Calculations on decohesion at a (100) layer of palladium atoms substituting for molybdenum in Mo (#229) (2.52 Pd per nm² or 1 per 4 primitive cells of the plane, neutral cell, cut between atomic planes 1.58 Å apart) with r2SCAN meta-GGA (remark: this method missed its lab check; r2SCAN probably overstates the clean faces' magnetism) yield a change in relaxed cleavage energy per palladium atom (energy of segregation from the crystal to the cleaved surface, negative means embrittlement) of -2.39 eV and a relative change in relaxed cleavage energy compared with the pristine crystal of -14.1 %. With PBEsol on rescaled r2SCAN geometries, we obtain for decohesion at a (001) layer of palladium atoms substituting for molybdenum in MoSi2 (#139) (C11b structure, 2.44 Pd per nm² or 1 per 4 primitive cells of the plane, neutral cell, cut between atomic planes 1.33 Å apart, with Si outermost on both sides) (remark: not checked against measurements; may depend on the slab's thickness) a change in relaxed cleavage energy per palladium atom (energy of segregation from the crystal to the cleaved surface, negative means embrittlement) of -1.89 eV, a relative change in relaxed cleavage energy compared with the pristine crystal of -14.1 % and a relaxed work of separation W_sep (both surfaces combined) of 4.53 J m-2. Calculations on cleavage through a sheet of Pd on Rh sites in the (111) plane of Rh (Fm-3m) (4.0 Pd per nm² or 1 per 4 primitive cells of the plane, neutral cell, cut between atomic planes 2.19 Å apart) with PBEsol on rescaled r2SCAN geometries (remark: the same calculation in r2SCAN missed its lab check; may be of another magnetic state) yield a change in relaxed cleavage energy per palladium atom (energy of segregation from the crystal to the cleaved surface, negative means embrittlement) of -0.45 eV and a relative change in relaxed cleavage energy compared with the pristine crystal of -6.0 %.